Within DFT (r2SCAN), CuTeF6 (P-1) is found to have a nearest neighbours (Cu–F) of 1.94 Å and a nearest neighbours (Te–F) of 2.03 Å.
Within r²SCAN+rVV10, triclinic decane (P$\bar{1}$) is found to have a mean Bader charge (C) of 0.02 e and a mean Bader charge (H) of -0.01 e.
Within DFT (r2SCAN), monoclinic Ag$_2$Au$_3$Sn$_2$ (C2/m) is found to have a volume of 20.2 Å³ per atom.
Within DFT (r2SCAN), orthorhombic TlNbB$_2$O$_6$ (Pna2$_1$) is found to have an elastic constant (C44) of 53.9 GPa, an elastic constant (C55) of 16.8 GPa and an elastic constant (C66) of 12.5 GPa.
Within DFT (r2SCAN), hexagonal La$_4$VOSe$_6$ (P6$_3$mc) is found to have a theoretical least direct gap of 1.85 eV.
Within DFT (r2SCAN), PdPt7 (Fm-3m) is found to have a site moments (Pd) of 0.23 μB.
monoclinic TiV$_6$Cr$_2$ (C2/m) was studied in DFT (r2SCAN), where its net moment equals 0.21 μB per atom.
orthorhombic CaPdPtAl$_5$ (Imm2) was studied in DFT (r2SCAN), where its unscreened plasma energy of free electrons equals 5.12 eV, its least unscreened plasma energy over polarisations equals 4.84 eV, its lowest plasmon equals 15.18 eV, its plasmonic quality −ε1/ε2 at 633 nm equals 0.20, its sunlight absorbed by an opaque piece equals 37 % and its daylight through a 10 nm film equals 24 %.
LiCe(BH4)3Cl (I-43m) was studied in DFT (r2SCAN), where its energy of formation equals -0.49 eV per atom.
Within DFT (r2SCAN), orthorhombic LaCoSi$_2$ (Cmcm) is found to have a states at the Fermi level per eV per atom of its element (La 5d) of 0.45, a states at the Fermi level per eV per atom of its element (La 4f) of 0.066, a states at the Fermi level per eV per atom of its element (Co 3d) of 0.77 and a states at the Fermi level per eV per atom of its element (Si 3p) of 0.23.
Within DFT (r2SCAN), YAg2 (I4/mmm) is found to have a nearest neighbours (Ag–Ag) of 3.01 Å and a nearest neighbours (Y–Ag) of 3.04 Å.
tetragonal Zr$_5$Fe$_2$Sb (I4/mcm) was studied in DFT (r2SCAN), where its energy of formation equals -0.24 eV per atom.